According to HSE06 hybrid DFT, the (120) twin boundary in monoclinic HfO2 (remark: not checked against measurements; a lower structure may exist) has a grain boundary energy of 1.538 J/m².